Simulation summary

[DFT (LDA)] Sc2Co3Al, (10-10) film, about 9 Å thick (on the ordered crystal's own axes), with Ir for the outermost Co: theoretical VBM–CBM gap = 0.0 eV
[PBEsol+DMFT] Ti3W [Cmcm, orthorhombic], (001) face, 4.4 Å thin film: theoretical VBM–CBM gap = 0.0 eV
[vdW-DF3-opt1] Ta2AuAl [I4/mmm, tetragonal]: theoretical VBM–CBM gap = 0.0 eV
[EV93] Y2Zn3 [Cmcm]: theoretical VBM–CBM gap = 0.0 eV